Task: estimate the r²SCAN+rVV10 result for the etch step (*Ge)2(*GeH)Ge• + CH3F(g) → (*Ge)2(*GeH)GeF + CH3(g) (the dangling bond taking F from CH3F) on hydrogen-passivated Ge(100)-2×1 surface with one hydrogen atom on each dimer atom (1.28 nm² cell).
Answer: change in outward dipole moment per cell from the initial surface to the transition state 0.22 e Å, Hirshfeld charge on the reacting Ge atom at the transition state 0.11 e, Hirshfeld charge on the reacting C atom at the transition state -0.03 e, Hirshfeld charge on the reacting F atom at the transition state -0.17 e and Δμ_⊥ per cell (outward positive, post-step minus pre-step surface, any gas product gone) -0.20 e Å

Task: estimate the r²SCAN with HSE06 band edges result for Rh replacing Y in YAG garnet (remark: less sure for a partly filled d or f shell; the host's gap may be too narrow).
Answer: charge-state transition level (−/2−) referenced to the VBM 4.69 eV and charge-state transition level (−/2−) under the CBM 1.56 eV

Q: What does HSE06 on r²SCAN+rVV10 geometries give for wurtzite-type AlN with magnesium substituted on 8.33% and zirconium on 8.33% of the cation sites ((0001) film at +1% biaxial strain, one quasi-random Al40Mg4Zr4N48 cell, lowest unconstrained path found for polarization reversal in 48 formula units) (remark: not checked against measurements)?
A: The polarization reversal barrier is 72.9 meV per formula unit.

Task: estimate the PBEsol ΔSCF on r²SCAN+rVV10 geometries result for an S atom (in C2H5S; bonded to C, and to Al of the surface) of reacted EtSH (split into C2H5S (on Al) and H (on O)) on clean amorphous Al2O3 surface (coverage 0.90 per nm²) (remark: not checked against measurements; one small patch, and a learned potential made the glass; other products may be lower).
Answer: shift in sulfur 2p3/2 binding energy from that of sulfur bonded to hydrogen and carbon in ethanethiol vapour -2.14 eV

Q: What does rev-vdW-DF2 give for the reaction CHOH* → COH* + H* on Al/Cu-terminated η2-CuAl(001) (axes b < c < a) (remark: not checked against measurements)?
A: The ΔE_rxn (species adsorbed separately) is 0.96 eV.

Q: What does transition-state theory on rev-vdW-DF2//r²SCAN+rVV10 give for the reaction B(C2H5)3(g) → B(C2H5)2* + C2H5* (dissociative adsorption; B(C2H5)2 goes to the N atom and C2H5 to the Al atom) at two top atoms that face each other across a trough (bare Al and bare N) on pristine (10-10) facet of AlN (1.23 nm² cell) (remark: r2SCAN+rVV10 missed its lab check on barriers)?
A: The log10(k/s⁻¹) from the adsorbed state at 1100 °C is 12.3, the log10(k/s⁻¹) from the adsorbed state at 1350 °C is 12.5 and the log10(k/s⁻¹) from the adsorbed state at 1600 °C is 12.6.

Task: estimate the r²SCAN with semicore states result for an O atom (bonded to 1 In and 3 Zn at 1.93 to 2.15 Å) in In-Zn-O in the amorphous phase (In:Zn at. ratio 1:2) (defect-free, quenched sample 7) (remark: such values missed their lab check; a learned potential made the glass).
Answer: C_Q(¹⁷O) 2.27 MHz

Q: What does rev-vdW-DF2 give for an ordered monolayer of the aminosilane C6H17NSi (O-H* + R-SiMe2(NMe2) → O-SiMe2R* + HNMe2, R = ethyl) on 4H-SiC(0001), with one OH on each top Si atom (3.05 molecules per nm², 1 per cell) (remark: this kind of calculation missed its lab check; on the hexagonally stacked one of this polytype's two terraces; such changes were mostly too negative; the uncoated slab has two close forms, which differ in work function)?
A: The ΔΦ (vacuum level shift, no band bending) is -0.10 eV.

Task: estimate the HSE06 on r²SCAN geometries result for an O atom (bonded to 3 In; 3.02 Å from the defect) at an O vacancy holding two H (charge 0; as two H on metals; the missing O was bonded to 2 In, 1 Ga and 1 Zn; nearest metals In at 2.0 Å, Ga at 2.3 Å, Zn at 2.6 Å, In at 2.6 Å and Zn at 3.5 Å) in underdense amorphous InGaZnO4 of density 4.75 g/cm³ (remark: such values missed their lab check; a learned potential made the glass; includes a lasting rearrangement of the glass).
Answer: C_Q(¹⁷O) 5.71 MHz

Task: estimate the r²SCAN result for heavily doped GaSb (F-43m) with 3.12% substitution of Sb by Ge ([Ge] = 5.5×10²⁰ cm⁻³) (periodic array of neutral dopants, at the undoped r2SCAN+rVV10 lattice, no spin-orbit coupling) (remark: not checked against measurements).
Answer: free-hole density normalized to the dopant density (p/N_dop) 1

Task: estimate the G0W0@ωB97X-D3(BJ)//ωB97X-D3(BJ) result for gaseous PH2(OH) (name: hydroxyphosphine) (remark: not checked against measurements).
Answer: ionization energy of occupied level 6, counted from the highest, degenerate levels grouped 21.1 eV and ionization energy of occupied level 7, counted from the highest, degenerate levels grouped 32.2 eV

Task: estimate the r²SCAN result for migration of the Cd interstitial in hexagonal tungsten carbide (P-6m2, No. 187) (remark: not checked against measurements).
Answer: activation energy for migration within the (001) plane 1.53 eV, upper bound on the migration barrier for three-dimensional diffusion 4.04 eV, highest saddle-point energy along the Cd diffusion path relative to bulk Cd 16.29 eV, true interstitial energy above the ground-state configuration on a host lattice site 0.42 eV and migration barrier for purely interstitial diffusion, without occupying a host lattice site 3.82 eV

Q: What does r²SCAN give for Zr substituting for Ir at the Σ5 (310)[001] symmetric tilt grain boundary in CsCl-type IrAl (substituting for Ir 1.3 Å from the boundary plane, one solute atom per 0.85 nm²) (remark: not checked against measurements)?
A: The E_seg vs. substitutional solute in bulk IrAl (E_seg < 0: segregation favored) is -2.17 eV.

Task: estimate the RPBE result for silicon diffusion along the CSL heterointerface of Rh(111) and Al-terminated α-phase Al2O3(0001) (matched at 3:1 surface cells, rotated by 30°, Al2O3 strained by -2.2% and -2.2%) (remark: the same calculation in r2SCAN missed its lab check; an idealized interface; the cell's two interfaces act on each other across the thin layer).
Answer: E(substitutional Si) − E(most stable Si state there) 0.08 eV, substitutional silicon–rhodium vacancy pair energy relative to the most stable silicon state there 0.97 eV and energy penalty for Si as an interstitial or interstitialcy relative to its most stable state there 0.00 eV

Task: estimate the HSE06 result for N replacing O in zircon (ZrSiO4) (charge +2, spin 1/2, about C1 symmetry, nucleus: N with 1 O at 1.40 Å, 1 Si at 1.83 Å and 1 Zr at 2.21 Å, part of the defect and with the most spin) (remark: a lower, rearranged state exists).
Answer: ¹⁴N principal hyperfine coupling constant (smallest in magnitude) -2.65 MHz, nitrogen-14 hyperfine interaction tensor eigenvalue with the middle absolute value -4.22 MHz, largest-magnitude principal component of the nitrogen-14 hyperfine interaction 123 MHz and core-polarization contribution to the ¹⁴N isotropic hyperfine coupling constant -42.3 MHz

Task: estimate the ωB97M-V/C-PCM//B3LYP-D4 result for Ge-Ge scission by OH⁻(aq) (Ge model cluster: Ge(OH)F2-GeH3) (3 further explicit waters, etchant at 1 mol/L, associative path) (remark: this method missed its lab check).
Answer: ΔG(separated reactants → reactant complex) at 25 °C -14.4 kJ/mol, ΔG‡(TS1) relative to separated reactants (Ge–O formation + 2 H transfers, 25 °C) 1.5 kJ/mol, free-energy difference at 25 °C (first intermediate, an adduct, minus separated reactants) -65.0 kJ/mol, relative Gibbs energy of TS2 (Ge-Ge cleavage, 25 °C, separated reactants = 0) 58.3 kJ/mol, Gibbs free energy change at 25 °C from the separated reactants to the second intermediate, with the bond broken and a new group bonded to the central atom 49.4 kJ/mol and ΔG(separated reactants → H-transfer TS3) at 25 °C 56.7 kJ/mol

Task: estimate the optB88-vdW//rev-vdW-DF2 result for an adlayer of MoCp on Si-terminated Mo5Si3(110) (1.01 nm² cell) (remark: not checked against measurements; at best metastable in rev-vdW-DF2; a forced packing, past saturation; the program warned about an electronic state).
Answer: adsorbate formation energy averaged over the layer, 6.0 nm⁻², with chemical potentials set by Mo(s), CH4(g) and H2(g) 6.38 eV

Q: What does GGA-PBEsol give for the band of the symmetric B-Cl stretch of Cl bonded to B (mixed with the Si-B stretch of B bonded to two Cl and Si; the higher in wavenumber of 2 such; one mode per cell) at the reacting site after the step BCl3(g) → BCl2* + Cl* (at two bonded surface atoms (bare Si and bare Si)) on otherwise hydrogen-terminated Si(110) surface (1.3 nm² cell) (remark: not checked against measurements; the product may have lower forms)?
A: The IR band intensity per simulation cell (electric field along the surface normal) is 50 km/mol.

Task: estimate the optB88-vdW//rev-vdW-DF2 result for the reaction COOH* → CO* + OH* on Rh(100) (remark: not checked against measurements).
Answer: ΔE_rxn (species adsorbed separately) -0.68 eV

Task: estimate the ωB97M-V//ωB97X-D3(BJ) result for the gas-phase protolysis Rh(EtCp)(chd) + HCl → Rh(chd)Cl + EtCpH (EtCpH: 1-ethylcyclopentadiene, chd: 1,3-cyclohexadiene) (remark: this method missed its lab check on transition metals' reaction enthalpies).
Answer: Δ_rH(298 K) 92.6 kJ/mol, reaction free energy ΔG at 100 °C and 1 bar 72.0 kJ/mol, reaction free energy ΔG at 200 °C and 1 bar 66.7 kJ/mol, reaction free energy ΔG at 300 °C and 1 bar 61.7 kJ/mol and reaction free energy ΔG at 400 °C and 1 bar 56.8 kJ/mol

Q: What does r²SCAN give for an O atom (bonded to 1 Ga and 2 Zn; 1.96 Å from the defect) at an O vacancy (charge +2; the missing O was bonded to 2 Ga and 1 Zn; nearest metals Ga at 1.9 Å, Ga at 2.0 Å, Zn at 2.0 Å, Zn at 3.2 Å and Ga at 3.3 Å) in Ga-Zn-O in the amorphous phase (Ga:Zn at. ratio 2:1) (remark: such values missed their lab check; a learned potential made the glass; includes a lasting rearrangement of the glass)?
A: The C_Q(¹⁷O) is 5.40 MHz and the η_Q is 0.40.

Task: estimate the RPBE//rev-vdW-DF2 result for the reaction Ru(dmpd)2* → Ru(CH3C(CH)CHC(CH2)CH3)(dmpd)* + H* on Ru(10-15) precovered with 5.9 O per nm² (1.69 nm² cell, dmpd: 2,4-dimethylpentadienyl) (remark: the layer rearranges into a higher form than its reference, and a lower one may exist; the search may have missed a lower arrangement of the layer; it binds differently on the clean surface).
Answer: TS energy shift, covered minus clean surface, gas-referenced 2.96 eV

Task: estimate the r²SCAN+rVV10 result for the reaction Si-Si + HCl → Si-Cl + H-Si of one molecule with one Si-Si bond in amorphous SiOₓ with x = 1.75 (modelled as Si40O70) (lowest found in a search over such bonds) (remark: barely checked against measurements; the glass is a bond-switching model; probably about 0.2 eV too low, to judge by coupled cluster on molecules).
Answer: transition state energy E_TS (referenced to the free gas and pristine glass) 0.92 eV

Q: What does DD-r²SCAN give for Zr on Ga's site next to a vacancy of Ga in β-Ga2O3 (C2/m) (on the Ga site with 4 O neighbours at a mean 1.84 Å and the Ga site with 4 O neighbours at a mean 1.84 Å, net spin 2 μB at charge 0 and 1 μB at charge -1) (remark: it has rearranged away from the named sites; one charge is never the lowest (negative U))?
A: The total mass-weighted distortion ΔQ (0/-1) is 2.74 amu^½ Å and the largest atomic displacement between the 0 and -1 charge states is 0.21 Å.